DFT results

reaction PO2I(g) + e⁻ → I⁺(g) + PO2⁻(g) + e⁻; ωB97M-V//ωB97X-D3(BJ) (remark: not checked against measurements); minimum energy thermochemically required for the reaction at 0 K 9.00 eV
gas-phase ion-pair formation e⁻ + In(tBu)3 → In(tBu)2⁻ + tBu⁺ + e⁻; B2GP-PLYP-D3(BJ)//ωB97X-D3(BJ) (remark: not checked against measurements); minimum energy thermochemically required for the reaction at 0 K 7.39 eV
gas-phase dissociative ionization e⁻ + Hthd → (CH3)3CC(O)CHC(OH)C(CH2)(CH3)2⁺ (rearranged) + H + 2 e⁻, parent molecule: 2,2,6,6-tetramethyl-3,5-heptanedione (enol); B2GP-PLYP-D3(BJ)//ωB97X-D3(BJ) (remark: this method's mean absolute error is over its lab check's limit); minimum energy thermochemically required for the reaction at 0 K 9.47 eV
SnCl2(NSi2H6)⁻ + Cl dissociation channel of electron attachment to an isolated SnCl3(NSi2H6) molecule; B2GP-PLYP-D3(BJ)//ωB97X-D3(BJ) (remark: not checked against measurements); minimum energy thermochemically required for the reaction at 0 K -0.33 eV
gas-phase dissociative electron attachment e⁻ + Ti(SiMe3)Cl3 → TiCl3 + SiMe3⁻; r²SCAN-D4//ωB97X-D3(BJ) (remark: not checked against measurements); minimum energy thermochemically required for the reaction at 0 K 1.20 eV
the gas-phase dissociative electron attachment e⁻ + ScMe2(OH) → ScMe(OH)⁻ + CH3; B2GP-PLYP-D3(BJ)//ωB97X-D3(BJ) (remark: not checked against measurements); minimum energy thermochemically required for the reaction at 0 K 2.19 eV
gas-phase dissociative ionization e⁻ + Ta(NEt)Cl3 → TaCl3 + NEt⁺ (rearranged) + 2 e⁻; ωB97M-V//ωB97X-D3(BJ) (remark: not checked against measurements; a ground state's spin is unsure; spin-contaminated); minimum energy thermochemically required for the reaction at 0 K 12.82 eV
electron-impact cracking of SnCl3I gas to SnCl2I⁺ + Cl + 2e⁻; CCSD(T)//ωB97X-D3(BJ) (remark: not checked against measurements); minimum energy thermochemically required for the reaction at 0 K 11.76 eV
gas-phase dissociative ionization e⁻ + Hf(vinyl)Cl3 → HfCl3 + C2H3⁺ + 2 e⁻; CCSD(T)//ωB97X-D3(BJ) (remark: not checked against measurements); minimum energy thermochemically required for the reaction at 0 K 12.33 eV
gas-phase ion-pair formation e⁻ + BMe2(iPr) → BMe(iPr)⁺ + CH3⁻ + e⁻; ωB97M-V//ωB97X-D3(BJ) (remark: not checked against measurements); minimum energy thermochemically required for the reaction at 0 K 10.14 eV
the gas-phase dissociative ionization e⁻ + MoMeF3 → MoMeF2 + F⁺ + 2 e⁻; CCSD(T)//ωB97X-D3(BJ) (remark: not checked against measurements); minimum energy thermochemically required for the reaction at 0 K 22.38 eV
gas-phase dissociative ionization e⁻ + ReO3(OMe) → ReO3 + OCH3⁺ (rearranged) + 2 e⁻; B2GP-PLYP-D3(BJ)//ωB97X-D3(BJ) (remark: not checked against measurements); minimum energy thermochemically required for the reaction at 0 K 11.56 eV
gas-phase electron-impact dissociative ionization e + Ru(CO)4(PF3) → Ru(CO)4⁺ + PF3 + 2e; ωB97M-V//ωB97X-D3(BJ) (remark: not checked against measurements; far from the other functionals); minimum energy thermochemically required for the reaction at 0 K 8.61 eV
the gas-phase ion-pair formation e⁻ + Sn(acac)2 → Sn(acac)⁺ + acac⁻ + e⁻, acac: acetylacetonato; r²SCAN-D4//ωB97X-D3(BJ) (remark: not checked against measurements); minimum energy thermochemically required for the reaction at 0 K 6.51 eV
electron-impact cracking of GeCl3(OAc) gas to GeCl2(OAc)⁺ + Cl + 2e⁻; PBE0-D3(BJ)//ωB97X-D3(BJ) (remark: not checked against measurements); minimum energy thermochemically required for the reaction at 0 K 10.89 eV
gas-phase dissociative ionization e⁻ + SeCl(OiPr) → SeCl + OiPr⁺ (rearranged) + 2 e⁻; r²SCAN-D4//ωB97X-D3(BJ) (remark: not checked against measurements); minimum energy thermochemically required for the reaction at 0 K 7.96 eV